Simulation summary

When the complex formed by a C-on-O substitution and an O monovacancy in monoclinic hafnium oxide (P2_1/c) (on O bonded to 4 Hf at 2.20 Å on average and O bonded to 3 Hf at 2.08 Å on average, magnetization 1 μB per cell at charge -1 and 0 μB per cell at charge -2, not the lowest-energy form at charge -2) is calculated with r2SCAN (remark: the host also self-traps holes; such energies were too low in their lab check), the vertical emission energy if radiative (hole capture at charge -2) is 3.29 eV. We ran rev-vdW-DF2 on the reaction CH3OH* → CH3* + OH* on Ru(0001) precovered with 3.1 Me-amd per nm² (1.59 nm² cell, Me-amd: N,N'-dimethylacetamidinate) (remark: this method missed its lab check on clean surfaces' barriers; the barrier may be too low, as DFT didn't follow the whole path) and found that its activation barrier from the adsorbed reactant is 1.55 eV, its reverse activation barrier from the separately adsorbed products is 2.33 eV and its energy of the transition state relative to the gas-phase reactant is 1.26 eV. We ran PBEsol on rescaled r²SCAN geometries on the F interstitial in orthorhombic iridium monosilicide (IrSi) (Pnma) (F at its most stable position, relative to F2 gas) (remark: not checked against measurements) and found that its solution energy (without zero-point energy) is 0.71 eV and its solution energy (with zero-point energy from r2SCAN) is 0.75 eV. We ran PBEsol on a rutile TiO2 supercell (16 formula units) with 2 Sc and 1 W substituting for Ti atoms (lowest-energy arrangement identified, zero stress, space group Cm (No. 8)) (remark: not checked against measurements; the rutile cell can't hold a distortion that may lower it) and found that its lowest zone-center optical phonon (48-atom cell, no LO-TO splitting) is 42 cm-1 and its highest zone-center optical phonon (48-atom cell, no LO-TO splitting) is 845 cm-1. When an Ag-on-Cd substitution in zinc-blende cadmium telluride (μ_tot(q = 0) = 1 μB, μ_tot(q = -1) = 0 μB) is calculated with HISS, the mass-weighted displacement ΔQ between the charge states (0/-1) is 2.50 amu^½ Å and the largest displacement of an atom between the charge states (0/-1) is 0.07 Å. We ran harmonic transition-state theory on optB88-vdW//rev-vdW-DF2 on the reaction Al(CH3)* + H* → Al* + CH4* on Al/Cu-terminated η2-CuAl(001) (axes b < c < a) (remark: the same calculation in rev-vdW-DF2 missed its lab check on barriers) and found that its log10 of the backward rate constant in s⁻¹ (300 °C, per site at unit coverages) is -1.3. When the aqueous cleavage of the In-O bond of In(OH)2(H2O)-OIn(OH)2(H2O) (a cluster model of In2O3) by water (helped by NH3) (3 further explicit waters, etchant at 1 mol/L, hydrolysis) is calculated with LC-ωPBE-D3(BJ)/SMD//B3LYP-D4 (remark: this method missed its lab check; includes the metal's uptake of water; the metal may hold too few waters; forms with a further bridge, which can be much lower, were left out), the Gibbs energy of the reactant complex relative to the separated reactants (25 °C) is -48.8 kJ/mol and the Gibbs energy of the product complex relative to the separated reactants (25 °C) is -16.9 kJ/mol. We ran PBEsol on layered hexagonal (held flat) AlN with Mg on 12.5% of the cation sites and Hf on 12.5% of the cation sites, with the dopants filling adjacent basal planes in turn (variable-cell relaxation to zero stress, Al36Mg6Hf6N48 supercell) (remark: not checked against measurements) and found that its energy relative to the wurtzite phase is 127.2 meV per formula unit. We ran LAK with a full core hole on r²SCAN geometries on an O atom (neighbours Zn at 1.99 Å (which has 4 O), Zn at 2.02 Å (4 O), Zn at 2.02 Å (4 O), In at 2.21 Å (5 O); 2.44 Å from the defect) at an O vacancy (charge +2; the missing O was bonded to 2 In and 2 Zn; nearest metals Zn at 2.0 Å, In at 2.4 Å, Zn at 2.6 Å, In at 2.9 Å and Zn at 3.3 Å) in amorphous In-Zn oxide (In:Zn = 1:5) (remark: such values missed their lab check; a learned potential made the glass) and found that its shift of the onset of the O K-edge absorption (relative to the same atom without the defect) is -0.44 eV and its shift of the centroid of the O K-edge absorption (relative to the same atom without the defect) is 0.09 eV. We ran PBEsol on an B interstitial at the Σ11 (113)/[1-10] symmetric tilt GB in CoSi2 (fluorite structure) (solute coverage of one atom per 0.94 nm²) (remark: not checked against measurements; it's nearly two separate defects in one place) and found that its segregation energy from its most stable form, which pushes one Co off its site into an interstice, in bulk CoSi2 (negative if bound) (most stable site) is 0.00 eV. When an O atom (neighbours Zn at 2.09 Å (which has 4 O), In at 2.19 Å (5 O), In at 2.25 Å (5 O), In at 2.31 Å (4 O); 2.42 Å from the defect) at an O vacancy holding one H (charge -1; as H on metal; the missing O was bonded to 2 In and 2 Zn; nearest metals Zn at 1.8 Å, Zn at 1.9 Å, In at 2.1 Å, In at 2.6 Å and Zn at 3.7 Å) in amorphous 3:1:1 indium-gallium-zinc oxide is calculated with HSE06 on r²SCAN geometries (remark: such values missed their lab check; a learned potential made the glass; it may ionize in a larger cell; metals trap two of the electrons, and in HSE06 such forms are almost never as stable as charge +1), the quadrupole coupling C_Q of ¹⁷O is -1.35 MHz and the field-gradient asymmetry η is 0.71. When the reaction Si-O + HBr → Si-Br + H-O of one molecule with one Si-O bond in glassy HfSiO4 (single site chosen for a low-energy TS and product: bond length 1.6 Å, Si under attack bound to 4 O, departing O bound to 2 Si with a bond angle of 130°) is calculated with rev-vdW-DF2 on r²SCAN+rVV10 geometries (remark: barely checked against measurements; a learned potential made the glass; other bonds change too; probably about 0.2 eV too low, to judge by coupled cluster on molecules; the search is unsure in glasses with a metal; the highest of 2 saddles; the attacked bond doesn't fully break; a higher saddle may lie on the way), the transition-state energy (relative to the free gas and the empty glass) is 0.66 eV.